First-principles data

r2SCAN with the RPA's correction predicts that a neutral V vacancy in V5Ni2Si [Pmm2] has a vacancy formation energy for the most electropositive element with RPA correction of 1.74 eV.
r2SCAN with the RPA's correction predicts that the neutral V_Nb defect in beta-Nb2N [P-31m, #162] has a vacancy formation energy for the most electropositive element with RPA correction of 3.38 eV.
r2SCAN with the RPA's correction predicts that a neutral Re vacancy in Re3B4 [P63/mmc] has a vacancy formation energy for the most electropositive element with RPA correction of 5.26 eV.